Computed values

At the PBEsol level, AuInS$_{2}$ (P$\bar{4}$m2) shows an E$_{f}$ of -0.28 eV per atom. At the LDA level, In6NP5 (Pmm2) (remark: doubtful: it includes the strain energy of another functional's geometry) shows an E$_{f}$ of -0.15 eV per atom. At the r2SCAN+D3(BJ)-ATM level, Cd3ZnS2Se2 (R3m) shows a mean atomic volume of 25.2 Å³/atom. At the PBEsol+DMFT level, Ta$_{2}$ZrTiN$_{4}$ (P3m1) shows a largest long-lived d-shell local moment in the paramagnetic state of 0.117 Bohr magnetons, a maximum instantaneous local moment of a d shell of 1.403 Bohr magnetons and a m*/m$_{band}$ of 1.091. According to HSE06, Ca2Pt5AuAl4 (Cmmm) has an E$_{f}$ of -1.08 eV per atom. According to optB86b-vdW, IrCu (P4/nmm) has a density of states N(E) averaged over approximately E$_{F}$ ± 0.2 eV of 0.736 states/eV per atom, an average band velocity magnitude at E$_{F}$ of 3.370 10⁵ m/s, a Voigt–Reuss–Hill shear modulus of 107.1 GPa, a Young's modulus (Voigt–Reuss–Hill average) of 277.7 GPa, an elastic modulus C$_{11}$ of 406.2 GPa and an elastic modulus C$_{12}$ of 155.8 GPa. At the MACE-MPA-0 (machine-learned potential) level, Cd$_{2}$MgZn$_{3}$Se$_{6}$ (P1) shows a mean atomic volume of 26.3 Å³/atom. At the optB88-vdW level, LiScRhSb (F$\bar{4}$3m) shows an E$_{f}$ of -0.84 eV per atom. According to HSE06, RbBa2TaO5 (Immm) has a calculated minimum direct energy gap of 4.842 eV. At the r2SCAN+D3(BJ) level, GaTaO$_{4}$ (I4$_{1}$md) shows a mean atomic volume of 10.8 Å³/atom. According to LDA, Co2GaAl (P4/mmm) has a mean atomic volume of 11.1 Å³/atom. According to HSE06, shirokshinite (KNaMg$_{2}$Si$_{4}$O$_{10}$F$_{2}$) has a calculated minimum direct energy gap of 7.265 eV.